Calculated properties

r²SCAN run on NdMn6Ge6 (neodymium manganese germanide) (P6/mmm) finished: G-modulus = 86 GPa, modulus of elasticity in tension = 207 GPa
r2SCAN+rVV10 run on NaMo3Se3 (sodium molybdenum selenide) (P63/m) finished: G-modulus = 25 GPa, modulus of elasticity in tension = 63 GPa